First-principles data

When Mg₃S₂Se (Immm, No. 71) is calculated with RPA@r2SCAN, the formation energy is -1.71 eV/atom.

We ran LAK on Zr2AlC (R-3m) (remark: doubtful: it includes the strain energy of another functional's geometry) and found that its formation energy is -0.70 eV/atom.

We ran optB88-vdW on ordered BaSe₀.₇₅Te₀.₂₅ (Pmmm, No. 47) (remark: doubtful: it includes the strain energy of another functional's geometry) and found that its formation energy is -2.08 eV/atom.

We ran PET-OMat-S (machine-learned potential) on Hf₂ZrNi₄Sb₄ (I4̄2m, No. 121) and found that its formation energy is -0.60 eV/atom.